First-principles data

inward diffusion of Si at the Al-terminated γ-TiAl(110) surface, indices of the four-atom cell, 1.5 Si atoms/nm², from its most stable site on the surface to that up to 2.15 Å deep; r2SCAN+rVV10 on rescaled rev-vdW-DF2 geometries (remark: not checked against measurements; the slab may have a lower magnetic state; metastable, as a structure with a displaced host atom lies lower; a whole plane shifted sideways, so it may depend on the slab's size; a lower route may have been missed; the saddle leads to a state with a displaced host atom); overall activation barrier E_a (not ZPE-corrected): 2.13 eV
SiHF3 on the mixed cobalt/silicon-terminated CoSi2 (110) surface; rev-vdW-DF2 (remark: this method missed its lab check on binding energies); free energy of adsorption with harmonic vibrational contributions at 200 °C and 10 Pa: 0.88 eV; free energy of adsorption with harmonic vibrational contributions at 300 °C and 10 Pa: 1.09 eV; free energy of adsorption with harmonic vibrational contributions at 400 °C and 10 Pa: 1.30 eV
Hf1 O2 (Pca2_1), substitutional N on the O site, O sublattice position coordinated by 3 Hf atoms, mean separation 2.10 Å, total spin magnetization 0 μB (charge state +1), 1 μB (charge state 0); HISS (remark: a lower electronic state was found; the carrier changes its orbital on the way; one vibration describes it poorly; from an extrapolated curve; such barriers missed their lab check, and real ones can be far lower); classical electron capture barrier at charge +1 from the configuration coordinate diagram: 0.01 eV
α-cristobalite SiO2(101) surface with 4.9 single silanol groups per nm², band of the Ge-O stretch of OH bonded to Ge (mixed with the motion of the slab's own bonds; the lower in wavenumber of 2 such; one mode per cell) at the reacting site after the step Ge-O-H* + Hf(NMe2)4 → Ge-O-Hf(NMe2)3* + HNMe2 (earlier: GeCl4 binds at O-H and loses Cl as HCl, then H2O replaces the grafted group's Cl with OH, releasing HCl (three times)), in-plane cell area of 1.6 nm²; rev-vdW-DF2 (remark: such values missed their lab check in r2SCAN+rVV10; the product may have lower forms; less sure, as it couples to atoms that were held); harmonic vibrational wavenumber ν̃: 672 1/cm
unmodified TiN (100) surface, ordered monolayer of the phosphonic acid C11H23O3P (R-PO(OH)2 → RPO3H* + ½ H2, R = undec-10-enyl), areal density 4.48 nm⁻², 2-molecule supercell; optB88-vdW on rev-vdW-DF2 geometries (remark: not checked against measurements; noisy by about 0.05 eV); work function Φ of the uncoated substrate: 3.19 eV
Al1 C1 V2 (P6_3/mmc), In at an interstitial site; PBEsol on r2SCAN geometries (remark: not checked against measurements; it pushes an atom of Al off its site); dissolution energy of In, referenced to bulk In: 4.31 eV
Si–N bond-breaking reaction between H3PO4 and SiF3-NHSi(OH)3 (silicon nitride in the cluster approximation) under aqueous conditions, 1 M etchant, 3 more waters treated explicitly, associative channel, distinct from the lowest-lying path found; LC-ωPBE-D3(BJ)/SMD//B3LYP-D4 (remark: this method missed its lab check; rough, as a constrained structure stands in for a saddle; the vibrations don't confirm a saddle; ωB97M-V's Si-N barriers are far below those from measured etch rates); ΔG‡(25 °C, largest rise from reactants or any earlier minimum): 52.9 kJ/mol
unterminated amorphous Al2O3, one impact of a neutral 35 eV Ar atom, normal incidence (polar angle 0°), impact parameter 0.1 Å to the highest atom (O), 0.10 Å to top O and 1.49 Å to Al 0.5 Å below the top, slab temperature 0 K, at the force maximum on the projectile; r2SCAN molecular dynamics (remark: the total energy wasn't well conserved; one trajectory, not a mean; a learned potential made the glass); E_k(projectile): 15.10 eV
bulk GaP (F-43m) in which 3.12% of the phosphorus sites are occupied by germanium (impurity density 7.7×10²⁰ cm⁻³), periodically repeated neutral dopants, lattice constants fixed at the undoped r2SCAN values, no SOC; LAK on r2SCAN geometries (remark: not checked against measurements); ratio of free-hole concentration to dopant concentration: 1
gaseous Co(CO)2(NO)(PMe3)⁻, doublet, anion of: dicarbonyl(nitrosyl)(trimethylphosphine)cobalt; ωB97X-D3(BJ); shortest central atom–ligand distance d(Co–C): 1.760 Å; center-to-ligand d_max(Co–C): 1.770 Å; interatomic distance d(Co-N): 1.823 Å; interatomic distance d(Co-P): 2.138 Å; angle subtended at Co by two C atoms: 106 deg; smallest carbon–cobalt–nitrogen angle: 115 deg
fluorinated (111) facet of bixbyite In2O3 carrying 3.4 F per square nanometre, ligand transfer F* + SiCl3(CH3) → Cl* + SiFCl2(CH3), which hands Cl to a top In atom (originally bonded to 3 O and 3 F), surface area of 1.78 nm² per cell; transition-state theory on RPBE//r2SCAN+rVV10 (remark: r2SCAN+rVV10 missed its lab check on barriers); log10 of the gas-surface reaction rate per open site in s⁻¹ at 1 Torr and 150 °C, gas phase as the initial state: -21.1; log10 of the gas-surface reaction rate per open site in s⁻¹ at 1 Torr and 250 °C, gas phase as the initial state: -17.0; log10 of the gas-surface reaction rate per open site in s⁻¹ at 1 Torr and 350 °C, gas phase as the initial state: -14.2
ion-pair production in the gas phase (e + TiF4(AsH3) → TiF3(AsH3)⁺ + F⁻ + e); CCSD(T)//ωB97X-D3(BJ) (remark: not checked against measurements; some of this molecule's thresholds have a large triples correction); reaction threshold energy from thermochemistry at 0 K: 9.57 eV
amorphous As2Se3, one H2 molecule, at one cell's lowest site, centred 3.09 Å from the nearest atom of the undisturbed glass, closest contact H to As 3.01 Å, at rest; r2SCAN+rVV10 (remark: a learned potential made the glass); guest harm. vib. freq. (highest, glass fixed): 4280 1/cm; harmonic vibrational frequency of the guest's 2nd highest mode with the glass atoms frozen: 310 1/cm; 3rd highest harmonic vibrational wavenumber of the guest in the rigid glass: 280 1/cm; 4th highest harmonic frequency from the guest-only partial Hessian: 220 1/cm; 5th highest harmonic frequency from the guest-only partial Hessian: 190 1/cm; 6th highest harmonic frequency from the guest-only partial Hessian: 140 1/cm
titanium interstitial in amorphous W64B20N16, relaxation started from the biggest holes in the network, averaged over sites; r2SCAN (remark: a learned potential made the glass); Bader charge of Ti at the saddle point of the lowest-barrier hop: 1.47 e; volume of the Bader basin of Ti at the easiest hop's saddle: 9.2 Å³; magnetic moment of Ti at the saddle point of the lowest-barrier hop: 0 Bohr magnetons; shortest interatomic distance to Ti at the saddle point of the minimum-barrier jump: 1.99 Å
a-InGaZnO (In:Ga:Zn = 2:3:1), O atom (bonded to 2 In, 1 Ga and 1 Zn; 3.13 Å from the defect) at an O vacancy (charge 0; the missing O was bonded to 3 In and 1 Ga; nearest metals In at 1.7 Å, In at 2.3 Å, Ga at 2.5 Å, Ga at 2.8 Å and In at 2.8 Å); LAK on r2SCAN geometries (remark: such values missed their lab check; a learned potential made the glass); NQCC C_Q for ¹⁷O: -3.49 MHz
a shorted capacitor of polar (Pca21) Hf0.5Zr0.5O2 (001) between Mo(110) electrodes, 8 cation planes thick, ordered alloy, bcc Mo strained to fit the film, single domain, polarization counted from cubic fluorite, with In in place of all the outermost cations and 1/2 O removed for each outermost cation at its top interface, at the bottom electrode; r2SCAN+rVV10 (remark: this method missed its lab check; an interface reacted; includes any change in the interface's bonding); change in electron Schottky barrier height on polarization reversal (P away from minus toward the electrode): 0.30 eV; effective screening length: 0.032 Å